DFT results

| crystal | symmetry | system | functional | remark | result |
|---|---|---|---|---|---|
| K2ZrTaC6 | Fm-3m | lattice fixed to that of K2ZrTaO6 | r2SCAN | - | nearest-neighbor distance averaged over all atoms 2.183 angstrom; average distance from the C site to its 2 nearest neighbors 2.043 angstrom |
| BaPt2P | I41/amd | (110) plane strained biaxially by +4.5%, remaining dimensions unchanged | r2SCAN | - | nearest-neighbor distance averaged over all atoms 2.685 angstrom; d_min(Ba–first shell) 3.554 angstrom; longest Ba bond length in the first coordination shell 3.879 angstrom |
| Zr2N2O | C2/m | (100) plane strained biaxially by +3%, remaining dimensions unchanged | r2SCAN | - | nearest-neighbor distance averaged over all atoms 2.174 angstrom; d_min(O–first shell) 2.239 angstrom; longest O bond length in the first coordination shell 2.471 angstrom |
| Sn6Se5Te | P-3m1 | on the lattice of Pb6Se5Te | r2SCAN | - | nearest-neighbor distance averaged over all atoms 3.107 angstrom; average distance from the Sn site to its 6 nearest neighbors 3.120 angstrom |
| ordered NaSi0.75Ge0.25 | Pmm2 | lattice fixed to that of Na4Ga3Ge | PBEsol | - | nearest-neighbor distance averaged over all atoms 2.795 angstrom; average distance from the Si site to its 2 nearest neighbors 2.497 angstrom |
| MgZn5SiO8 | Immm | lattice fixed to that of Zn5CdSiO8 | r2SCAN | - | nearest-neighbor distance averaged over all atoms 1.988 angstrom; average distance from the Mg site to its 6 nearest neighbors 2.161 angstrom |
| platinum | R-3m | (0001) plane strained biaxially by +2%, remaining dimensions unchanged | r2SCAN | - | nearest-neighbor distance averaged over all atoms 2.803 angstrom; d_min(Pt–first shell) 2.803 angstrom; longest Pt bond length in the first coordination shell 2.873 angstrom |
| In3AlP3As | Cm | +2.4% biaxial strain in the (010) plane, other dimensions held | r2SCAN | - | nearest-neighbor distance averaged over all atoms 2.494 angstrom; d_min(Al–first shell) 2.415 angstrom; longest Al bond length in the first coordination shell 2.510 angstrom |
| CdCr2VO6 | R3 | +3% strain along [11-20], no Poisson relaxation | r2SCAN | doubtful: the cells may differ in a second way, such as a distortion that only some of them made, so their differences needn't come from the stated change | nearest-neighbor distance averaged over all atoms 1.967 angstrom; d_min(O–first shell) 1.836 angstrom |
| AgZr3C2 | P63/mmc | on the lattice of CdZr3C2 | r2SCAN | - | nearest-neighbor distance averaged over all atoms 2.444 angstrom; average distance from the Ag site to its 12 nearest neighbors 3.266 angstrom |
| TaMoN | P4/nmm | +2% uniaxial strain along [001], other dimensions held | r2SCAN | - | nearest-neighbor distance averaged over all atoms 2.213 angstrom; d_min(N–first shell) 2.206 angstrom; longest N bond length in the first coordination shell 2.321 angstrom |
| Zr8Cu4Zn3Hg | Immm | on the lattice of Zr8Au4Zn3Hg | PBEsol | - | nearest-neighbor distance averaged over all atoms 2.915 angstrom; average distance from the Cu site to its 12 nearest neighbors 2.978 angstrom |
| TiSn3Se8 | - | freestanding sheet, in-plane uniaxial ε = +1.5%, ⊥ shortest lattice translation, other dimensions kept constant | HSE06 | - | nearest-neighbor distance averaged over all atoms 2.649 angstrom; thickness between the outermost atoms 3.143 angstrom; d_min(Ti–first shell) 2.587 angstrom; longest Ti bond length in the first coordination shell 2.618 angstrom |
| LaFe2Sn | P63/mmc | lattice fixed to that of LaFe2Ge | PBEsol | - | nearest-neighbor distance averaged over all atoms 2.493 angstrom; average distance from the Sn site to its 6 nearest neighbors 2.399 angstrom |
| Cd3Zn4SSe6 | Cm | +1.5% strain along [010], no Poisson relaxation | HSE06 | - | nearest-neighbor distance averaged over all atoms 2.495 angstrom; d_min(Se–first shell) 2.462 angstrom; longest Se bond length in the first coordination shell 2.662 angstrom |
| Ruddlesden-Popper strontium orthotitanate | - | +4.5% strain along [110], no Poisson relaxation | PBEsol | - | nearest-neighbor distance averaged over all atoms 2.122 angstrom; d_min(Sr–first shell) 2.485 angstrom; longest Sr bond length in the first coordination shell 2.869 angstrom |